Simulation summary

At the PBEsol level, substitutional Cd on the In site in InAs (space group I-4m2) (under -1.5% of biaxial strain in the (001) plane, 6.25% Cd) shows a cell parameter a of 4.243 angstrom, a cell length c of 6.175 angstrom, an average distance from the dopant site to its 4 nearest neighbors of 2.605 angstrom and a relative change in volume per atom of -0.182 %. According to PBEsol, the (110) facet of rock-salt BaTe (space group Fm-3m) (4.9 Å film) has a calculated energy gap of 2.3 eV.